Calculated properties

## tetragonal Pd$_5$PbP in P4/mmm
r2SCAN meta-GGA results
mean atoms-in-molecules (AIM) charge on Pd: -0.13 e
mean atoms-in-molecules (AIM) charge on Pb: 0.59 e
mean atoms-in-molecules (AIM) charge on P: 0.04 e

## monoclinic Cu$_2$SiSe$_3$ in Cc
r2SCAN meta-GGA results
elastic stiffness C11: 124 GPa
elastic stiffness C12: 48.8 GPa
elastic stiffness C13: 42.0 GPa
elastic stiffness C22: 127 GPa
elastic stiffness C23: 44.8 GPa
elastic stiffness C33: 124 GPa

## tetragonal Ca$_3$ScMg$_4$ in P4/mmm
r2SCAN meta-GGA results
Ca 3d contribution to N(E$_F$) in states per eV per Ca atom: 0.79
Sc 3d contribution to N(E$_F$) in states per eV per Sc atom: 1.36

## orthorhombic ErFe6Sn6 in Cmcm, #63
r2SCAN meta-GGA results
net magnetic moment excluding 4f moments: 0.00 μB per formula unit

## BaFe2Nb4O14 in P-1
r2SCAN+U results
E$_{form}$: -2.6 eV/atom

## LaGaSi in I41md
r2SCAN meta-GGA results
bare intraband plasma frequency ħω_p: 2.47 eV
smallest eigenvalue of the unscreened plasma frequency tensor: 2.38 eV
lowest plasmon energy: 13.99 eV
α$_s$ (opaque sample): 46 %
visible light transmittance of a 10 nm film: 31 %
width of the photon-energy range with hyperbolic dispersion: 0.00 eV

## hexagonal Y$_6$AlTe$_2$ in P$\bar{6}$2m
r2SCAN+rVV10 results
number of electrons in occupied 5p states per Te atom: 4.4
barycentre of the filled part of the Te 5p band referenced to the Fermi energy: -4.54 eV

## tetragonal Mo$_5$RhIr$_4$ in P4/mmm
r2SCAN meta-GGA results
elastic stiffness C11: 656 GPa
elastic stiffness C12: 93.5 GPa
elastic stiffness C13: 218 GPa
elastic stiffness C33: 548 GPa
elastic stiffness C44: 224 GPa
elastic stiffness C66: 98.2 GPa

## monoclinic Ba$_3$In$_2$Sn$_4$ in C2/m
r2SCAN meta-GGA results
mean atoms-in-molecules (AIM) charge on Ba: 1.23 e
mean atoms-in-molecules (AIM) charge on In: -0.10 e
mean atoms-in-molecules (AIM) charge on Sn: -0.87 e

## HfNb2In in Imm2
r2SCAN meta-GGA results
In quadrupolar coupling constant C$_Q$ (absolute value): 114 MHz
highest ν$_{NQR}$(In): 18.8 MHz

## cubic Ba$_2$InOsO$_6$ in Fm$\bar{3}$m
r2SCAN shifted to the HSE06 gap results
α$_{direct}$ at λ = 589 nm: 0.00 per μm
limiting efficiency of a 0.5-micrometre-thick solar cell based on the direct absorption spectrum: 5.2 %

## NaTlUCl6 in P-31c
r2SCAN+U shifted to the HSE06 gap results
photon energy at which the direct absorption coefficient reaches 1 μm⁻¹: 3.28 eV
calculated energy difference ΔE (absorption onset minus band gap): 0.06 eV
photon energy at which the direct absorption coefficient reaches 10 μm⁻¹: 5.44 eV
α$_{direct}$ at λ = 589 nm: 0.00 per μm
limiting efficiency of a 0.5-micrometre-thick solar cell based on the direct absorption spectrum: 0.7 %